First-principles data

- orthorhombic LiMg3Zn [#63]: r²SCAN imaginary dielectric function ε2 (interband only) at 3 eV 6.8, imaginary dielectric function ε2 (interband only) at 5 eV 1.1
- monoclinic Y6AgTe5 [#12]: r²SCAN+rVV10 reflectivity at 450 nm 22 %, reflectivity at 550 nm 27 %, reflectivity at 633 nm 37 %, reflectivity at 650 nm 38 %
- tetragonal Y5Os4Ge10 [#127]: r²SCAN number of 4d electrons per yttrium atom in filled states 2.1, Y 4d-band center vs. EF (occupied states) -2.74 eV, number of 5d electrons per osmium atom in filled states 7.2, Os 5d-band center vs. EF (occupied states) -2.59 eV, number of 4s electrons per germanium atom in filled states 1.4, Ge 4s-band center vs. EF (occupied states) -8.90 eV
- orthorhombic C5H8N4O2 [#29]: r²SCAN+rVV10 shifted to the HSE06 gap static refractive index n(0) 1.63, optical dielectric constant 2.64, refractive index at a wavelength of 589 nm 1.64, long-wavelength birefringence 0.180, birefringence Δn at 589 nm 0.189, Abbe's number 53